Simulation summary

| Crystal | System | Functional | Remark | ²⁹Si principal hyperfine coupling constant (smallest in magnitude) [MHz] | ²⁹Si A-tensor principal component of second-largest magnitude [MHz] | ²⁹Si A-tensor eigenvalue of greatest magnitude [MHz] |
|---|---|---|---|---|---|---|
| diamond cubic silicon | point defect Cl_Si, charge 0, spin 1/2, about C1 symmetry, nucleus: Si with 4 Si at 2.35 to 2.36 Å, 3.63 Å from the atom with the most spin | DFT-HSE06 | may be spin-contaminated; the isotropic part lacks core polarization | -38.4 | -40.4 | -49.7 |